Task: estimate the r2SCAN+rVV10 result for the etch step (*O)SiF3 + PF5(g) → *OPF4 + SiF4(g) (PF5 breaking the last Si-O back bond; once the site has reacted with 2 HF) on α-cristobalite SiO2(101) with 4.9 single silanols per nm² (1.63 nm² cell) (remark: this method missed its lab check on barriers).
Answer: activation energy from the adsorbed state 1.61 eV, E(TS) − E(separated reactants) 1.23 eV, reverse barrier height measured from the adsorbed product state 1.69 eV and overall activation barrier including desorption (largest uphill energy difference from any state to a later one) 1.61 eV